Task: estimate the MACE-MPA-0 (machine-learned potential) result for tetragonal VNi8 [I4/mmm, no. 139].
Answer: elastic stiffness coefficient c44 131.2 GPa, isotropic Poisson ratio (VRH) 0.307, speed of sound (longitudinal, polycrystalline) 6.237 km/s, aggregate shear-wave velocity V_S 3.292 km/s and Debye temperature (elastic) 491.8 K

Q: What does PBE0-1/3 give for trigonal SnMgTe2 [P3m1, no. 156] (remark: doubtful)?
A: The computed direct band gap is 0.967 eV.

Q: What does LDA give for trigonal AlB3P2As2 [P3m1, no. 156] (ε_biax = +2% in the (0001) plane)?
A: The atomic volume is 14.6 Å^3/atom.

Q: What does mBEEF give for cubic HfRu3B [Pm-3m, no. 221]?
A: The atomic volume is 13.4 Å^3/atom.